Simulation summary

We ran BEEF-vdW on the (010) surface of GeO2 (space group Pna21) (14.3 Å film) and found that its VBM depth below vacuum is 8.22 eV. When Sb substituting for S (Sb_S) in tetragonal AgCuHgSiS4 (space group #82) (substituted fraction x = 1/16) is calculated with r2SCAN, the unit-cell parameter a is 5.616 Å, the unit cell dimension c is 10.74 Å, the average distance from the impurity site to the 4 nearest atoms is 2.616 Å and the relative change in volume per atom is 2.247 %.